DFT results

1. amorphous phase of In-Ga-Zn-O with 1:2:1 cation stoichiometry, O atom (bonded to 2 In and 2 Ga; 3.96 Å from the defect) at interstitial H (charge -1; as a hydroxyl; nearest metals Ga at 2.4 Å, In at 2.5 Å, Ga at 2.8 Å, Ga at 2.9 Å and In at 3.0 Å): r2SCAN (remark: not checked against measurements; a learned potential made the glass; it may ionize in a larger cell; metals trap two of the electrons, and in HSE06 such forms are almost never as stable as charge +1; includes a lasting rearrangement of the glass; without the cell's charged background, about 0.2 eV higher per unit of positive charge; with the core hole its sign may differ) O 1s XPS binding energy shift (initial-state approximation) referenced to the mean of all O sites in the defect-free film -0.40 eV, defect-induced initial-state shift in the O 1s binding energy of the same atom -0.04 eV
2. amorphous In-Ga-O with In:Ga = 3:1, O atom (bonded to 2 In and 1 Ga; 3.46 Å from the defect) at interstitial H (charge -1; as H on metal; nearest metals In at 1.8 Å, In at 2.0 Å, Ga at 3.3 Å, Ga at 3.4 Å and Ga at 3.5 Å): r2SCAN (remark: not checked against measurements; a learned potential made the glass; usually not the lowest form at this charge; includes a lasting rearrangement of the glass; without the cell's charged background, about 0.2 eV higher per unit of positive charge; with the core hole its sign may differ) O 1s XPS binding energy shift (initial-state approximation) referenced to the mean of all O sites in the defect-free film -0.14 eV, defect-induced initial-state shift in the O 1s binding energy of the same atom 0.18 eV
3. amorphous phase of In-Ga-Zn-O with 1:3:2 cation stoichiometry, O atom (bonded to 2 In and 1 Ga; 3.43 Å from the defect) at an O vacancy holding two H (charge +2; as one H on metal and a hydroxyl; the missing O was bonded to 2 Ga and 1 Zn; nearest metals Ga at 1.7 Å, Zn at 1.9 Å, Ga at 2.5 Å, Ga at 3.1 Å and In at 3.5 Å): r2SCAN (remark: not checked against measurements; a learned potential made the glass; without the cell's charged background, about 0.2 eV higher per unit of positive charge; with the core hole its sign may differ) O 1s XPS binding energy shift (initial-state approximation) referenced to the mean of all O sites in the defect-free film -0.19 eV, defect-induced initial-state shift in the O 1s binding energy of the same atom 0.25 eV
4. amorphous phase of In-Ga-Zn-O with 3:1:1 cation stoichiometry, O atom (bonded to 1 In and 2 Ga; 3.03 Å from the defect) at interstitial H (charge +1; as a hydroxyl; nearest metals In at 2.6 Å, In at 2.6 Å, In at 3.0 Å, Ga at 3.2 Å and In at 3.8 Å): r2SCAN (remark: not checked against measurements; a learned potential made the glass; without the cell's charged background, about 0.2 eV higher per unit of positive charge; with the core hole its sign may differ) O 1s XPS binding energy shift (initial-state approximation) referenced to the mean of all O sites in the defect-free film 0.24 eV, defect-induced initial-state shift in the O 1s binding energy of the same atom 0.05 eV